Simulation summary

According to r2SCAN+rVV10, Rb3LuP2S8 (P21) has a calculated smallest valence-to-conduction band separation at the same k-point of 2.45 eV.